Calculated properties

At the r2SCAN level, YSc<sub>3</sub>Ge<sub>8</sub> (C222) (remark: doubtful: the cell and its end members may not have kept one structure) shows an YGe<sub>2</sub>–ScGe<sub>2</sub> mixing energy (I41/amd endmembers as reference) of 13.66 meV atom⁻¹.